Q: What does r2SCAN give for P on Al's site in AlSb in F-43m (neutral)?
A: The P-Sb bond length (3 nearest Sb atoms) is 2.72 Å, the spring constant along the P–Sb axis for each of the 3 nearest Sb atoms is 2.9 eV/Å², the 4th shortest P–Sb interatomic distance is 2.74 Å and the P–Sb stretching force constant for the 4th nearest Sb atom is 2.7 eV/Å².